r2SCAN-L run on tetragonal RuCoSi (space group P4/nmm), biaxial ε_∥ = +3%, (001) plane finished: magnetization M = 0.39 μB/atom
DFT (LDA) run on Fe3Cu (space group Pmm2) (remark: doubtful) finished: magnetization M = 0.58 μB/atom
DFT-r2SCAN run on cubic BaSrScFeO6 (space group F-43m), using the BaSrLaFeO6 cell parameters finished: magnetization M = 0.30 μB/atom
DFT-PBEsol run on orthorhombic CrIr5 (space group Cmmm), spin-parallel state finished: magnetization M = 0.14 μB/atom